compound  system  theory  remark  incorporation energy (negative if favourable) [eV]
clean 2×1 Si(001) with all top-layer sites occupied by arsenic  reaction Al (adatom) + As (top layer) → Al (top layer) + As (adatom) (incorporation of an adatom), lateral cell area of 2.36 nm²  rev-vdW-DF2//r²SCAN+rVV10  not checked against measurements  0.16
clean Si(001)-2×1, strained by −3.0% in its plane  reaction In (adatom) + Si (top layer) → In (top layer) + Si (adatom) (incorporation of an adatom), 2.22 nm² cell  RPBE//r²SCAN+rVV10  not checked against measurements; includes a rearrangement of the surface  1.04
adsorbate-free GaN(11-20)  reaction In (adatom) + Ga (top layer) → In (top layer) + Ga (adatom) (incorporation of an adatom), lateral cell area of 1.14 nm²  RPBE//r²SCAN+rVV10  not checked against measurements; includes a rearrangement of the surface  1.05
adsorbate-free AlN(11-20)  reaction Ga (adatom) + Al (top layer) → Ga (top layer) + Al (adatom) (incorporation of an adatom), lateral cell area of 1.07 nm²  r²SCAN+rVV10  not checked against measurements; includes a rearrangement of the surface  1.74
clean Si(001)-2×1, strained by −1.5% in its plane  reaction Sb (adatom) + Si (top layer) → Sb (top layer) + Si (adatom) (incorporation of an adatom), 2.29 nm² cell  rev-vdW-DF2//r²SCAN+rVV10  not checked against measurements  -0.28
clean AlAs(110)  reaction P (adatom) + As (top layer) → P (top layer) + As (adatom) (incorporation of an adatom), 1.36 nm² cell  r²SCAN+rVV10  not checked against measurements  -0.24
bare Si(001)-2×1 surface  reaction Te (adatom) + Si (top layer) → Te (top layer) + Si (adatom) (incorporation of an adatom), lateral cell area of 2.36 nm²  RPBE//r²SCAN+rVV10  not checked against measurements  0.48
clean Si(001)-2×1, with its top layer of Sb  reaction Al (adatom) + Sb (top layer) → Al (top layer) + Sb (adatom) (incorporation of an adatom), 2.36 nm² cell  rev-vdW-DF2//r²SCAN+rVV10  not checked against measurements  0.15
clean AlN(11-20)  reaction Be (adatom) + Al (top layer) → Be (top layer) + Al (adatom) (incorporation of an adatom), 1.07 nm² cell  HSE06-D3(BJ)//r²SCAN+rVV10  not checked against measurements  -0.56
adsorbate-free GaN(11-20)  reaction Si (adatom) + Ga (top layer) → Si (top layer) + Ga (adatom) (incorporation of an adatom), lateral cell area of 1.14 nm²  RPBE//r²SCAN+rVV10  not checked against measurements  -2.05
clean 2×1 Si(001) with all top-layer sites occupied by antimony  reaction C (adatom) + Sb (top layer) → C (top layer) + Sb (adatom) (incorporation of an adatom), lateral cell area of 2.36 nm²  r²SCAN+rVV10  not checked against measurements; a structure isn't fully relaxed; includes a rearrangement of the surface  -2.18
clean Si(001)-2×1 with −1.5% in-plane biaxial strain  reaction Bi (adatom) + Si (top layer) → Bi (top layer) + Si (adatom) (incorporation of an adatom), lateral cell area of 2.29 nm²  r²SCAN+rVV10  not checked against measurements  -0.16
bare Si(001)-2×1 surface  reaction Pb (adatom) + Si (top layer) → Pb (top layer) + Si (adatom) (incorporation of an adatom), lateral cell area of 2.36 nm²  r²SCAN+rVV10  not checked against measurements  0.30
clean Si(001)-2×1 with −1.5% in-plane biaxial strain  reaction S (adatom) + Si (top layer) → S (top layer) + Si (adatom) (incorporation of an adatom), lateral cell area of 2.29 nm²  r²SCAN+rVV10  not checked against measurements  0.59
adsorbate-free GaN(10-10)  reaction Mg (adatom) + Ga (top layer) → Mg (top layer) + Ga (adatom) (incorporation of an adatom), lateral cell area of 1.32 nm²  ωB97M-V//r²SCAN+rVV10  not checked against measurements  -1.12
clean InN(10-10)  reaction Be (adatom) + In (top layer) → Be (top layer) + In (adatom) (incorporation of an adatom), 1.61 nm² cell  rev-vdW-DF2//r²SCAN+rVV10  not checked against measurements; a carrier lies partly on the slab's underside  -1.58
clean Si(001)-2×1, strained by +3.0% in its plane  reaction Ge (adatom) + Si (top layer) → Ge (top layer) + Si (adatom) (incorporation of an adatom), 2.51 nm² cell  HSE06-D3(BJ)//r²SCAN+rVV10  not checked against measurements; includes a change in the dimers' buckling and spins  0.17
clean Si(001)-2×1, strained by −1.5% in its plane  reaction Sn (adatom) + Si (top layer) → Sn (top layer) + Si (adatom) (incorporation of an adatom), 2.29 nm² cell  rev-vdW-DF2//r²SCAN+rVV10  not checked against measurements  0.25
clean 2×1 Si(001) with all top-layer sites occupied by germanium  reaction Sb (adatom) + Ge (top layer) → Sb (top layer) + Ge (adatom) (incorporation of an adatom), lateral cell area of 2.36 nm²  RPBE//r²SCAN+rVV10  not checked against measurements  -0.38
adsorbate-free GaN(10-10)  reaction Ge (adatom) + Ga (top layer) → Ge (top layer) + Ga (adatom) (incorporation of an adatom), lateral cell area of 1.32 nm²  r²SCAN+rVV10  not checked against measurements  -0.48